rev-vdW-DF2 predicts that one Mo-for-Si substitution 4.5 Å deep in IrSi(011) with Si termination (b < a < c setting) (remark: a whole plane shifted sideways, so it may depend on the slab's size) has a h_Mo above the clean-surface top atomic plane of -4.49 Å, a Mo displacement from the ideal lattice site of 0.54 Å, a distance between Mo and the closest Ir atom of 2.43 Å, a distance between Mo and the closest Si atom of 2.86 Å, a partial charge on Mo from Bader analysis of 1.06 e and a largest atomic displacement in the host lattice of 0.58 Å.